Calculated properties

## surface reaction CCCC_ads → CCC_ads + C_ads over Ru(10-15)
optB88-vdW//rev-vdW-DF2 results
remark: not checked against measurements
ΔE_rxn (species adsorbed separately): -0.11 eV

## cyclo[C(CHCH)CHCHCHCHCH]* → cyclo[C(CHC)CHCHCHCHCH]* + H* on Mo(111)
RPBE//rev-vdW-DF2 results
remark: not checked against measurements
ΔE_rxn (species adsorbed separately): -0.66 eV